Computed values

Within DFT-HSE06, a neutral Si-site vacancy (10-fold site) in Mn6B2Si (space group Immm) (supercell size: 36 atoms, reference: pure elements) (remark: doubtful: it includes the strain energy of another functional's geometry) is found to have an energy of formation of -20.20 eV.